Calculated properties

- amorphous InGaZnO4 (cooled at 3 K/ps), O atom (bonded to 2 In, 1 Ga and 1 Zn; 3.38 Å from the defect) at an O vacancy (charge 0; the missing O was bonded to 3 In; nearest metals In at 1.7 Å, In at 2.1 Å, In at 2.4 Å, Ga at 2.9 Å and Ga at 3.5 Å): r²SCAN (remark: such values missed their lab check; a learned potential made the glass) ¹⁷O quadrupolar coupling constant C_Q -1.82 MHz, quadrupolar asymmetry parameter η_Q 0.72